Computed values

We ran r2SCAN on Ba2 O9 Sr3(103) surface (space group C2) and found that its valence band maximum below the vacuum level is 4.6 eV.